Computed values

With transition-state theory on HSE06//r2SCAN+rVV10 with r2SCAN+rVV10's prefactor, we obtain for a single H adatom on monolayer MoSe2 (remark: the same calculation in r2SCAN+rVV10 missed its lab check on barriers) a rate per path of hopping in the easiest direction (25 °C) of 1.8e-05 s⁻¹, a rate per path of hopping in the easiest direction (100 °C) of 0.075 s⁻¹, a rate per path of hopping in the easiest direction (250 °C) of 1000 s⁻¹ and a rate per path of hopping in the easiest direction (400 °C) of 210000 s⁻¹. With transition-state theory on PBEsol, we obtain for a single Co adatom on Ru(10-10) (remark: the same calculation in r2SCAN+rVV10 missed its lab check on barriers) a rate per path of hopping in the easiest direction (25 °C) of 880000 s⁻¹, a rate per path of hopping in the easiest direction (100 °C) of 2.2e+07 s⁻¹, a rate per path of hopping in the easiest direction (250 °C) of 8.6e+08 s⁻¹ and a rate per path of hopping in the easiest direction (400 °C) of 6.6e+09 s⁻¹.